Calculated properties

formula & system & method & remark & pseudocubic short-axis length [Å] & intermediate edge length of the pseudocubic cell [Å] & longest edge of the pseudocubic cell [Å] \\
\hline
antipolar ZrO$_2$ (orthorhombic, Pbca, No. 61) with cation-site occupancies of 3.12% Gd and 3.12% Ga and a compensating O-site vacancy fraction of 1.56% & stress-free, one quasi-random Zr30GdGaO63 cell & PBEsol & not checked against measurements & 5.032 & 5.086 & 5.245 \\